Simulation summary

transition-state theory on r²SCAN+rVV10 (no better than guessing on published processes) gives the initial uptake of MoO2Cl2 after the inhibitor butanethiol (100 Pa; a full layer wherever it stays) on natively oxidised tungsten (modelled by amorphous WO₃ with 4.1 OH per square nanometre) against amorphous HfO₂ with 6.7 OH per square nanometre (precursor partial pressure 10 Pa) (remark: this method missed its lab check on sticking probabilities; first steps on ideal surfaces, not a film's selectivity; one patch of a glass that a learned potential made; the limits are for a further step that takes 1 s or no time; this approach missed its lab check on selectivity; uptake on oxidised W is rough) a lower limit of log10 of the uptake rate on oxidised W over that on HfO₂ at 250 °C of -2.2 and an upper limit of log10 of the uptake rate on oxidised W over that on HfO₂ at 250 °C of 3.0.